Computed values

[r2SCAN] Hf6ON2 (space group P-31m): C11 = 339 GPa, C12 = 116 GPa, C13 = 110 GPa, C33 = 351 GPa, C44 = 107 GPa, C15 = -12.1 GPa
[r2SCAN+rVV10 shifted to the HSE06 gap] C4H6CdO6 (space group P-1, triclinic): long-wavelength index of refraction = 1.67, high-frequency dielectric constant = 2.80, index of refraction at 589 nm = 1.70, zero-frequency electronic birefringence Δn(0) = 0.313, double refraction for 589 nm light = 0.344, Abbe's number = 31
[r2SCAN+rVV10] Y8Pt3Te4S (space group R-3m): worst-axis resistivity scaling figure of merit ρ0 × λ = 42.1 ×10⁻¹⁶ Ω m²
[r2SCAN] KLi6BiO6 (space group R-3m, rhombohedral): electron effective mass mn* (density of states) = 0.55 m0, Nc at 300 K = 1e+19 cm⁻³, energy separation between the two lowest conduction bands = 4.39 eV, effective hole mass = 1.7 m0, hole density-of-states effective mass = 5.1 m0, effective density of states at the valence band edge at 300 K = 2.9e+20 cm⁻³